Crystal & Space group & System & Theory & Remark & Volume [Å3/atom] \\
\hline
BiSbU & P4/nmm, no. 129 & +2.4% equibiaxial strain in (100) & PBEsol & - & 27.8 \\
Mg2O4Pt & Cmmm, no. 65 & - & PBEsol & - & 11.1 \\
CrGe4NiY2 & Amm2, no. 38 & - & HISS & not the ground state; doubtful: it relaxed to a cell whose proportions differ from the given one's by over 8% & 18.6 \\
RhTa4 & I4/m, no. 87 & +3% equibiaxial strain in (001) & r²SCAN & - & 17.5 \\